Crystal  Case  Functional  Remark  Segregation energy from a substitutional site in bulk IrAl (negative if bound) (most stable site) [eV]
Ir-substituting Si at the [001] symmetric tilt Σ5 (310) grain boundary in CsCl-type IrAl  Γ = 1/0.85 atoms/nm²  r2SCAN  not checked against measurements; the solute relaxes over 1 Å off that site  -2.59